fcc Zr, neutral lattice vacancy, 27-atom supercell, referenced to the pure elements by DFT (LDA) (remark: doubtful: it includes the strain energy of another functional's geometry) → formation energy 2.58 eV; vs experiment: Zr (β (bcc), Im-3m): vacancy formation energy 1.75 eV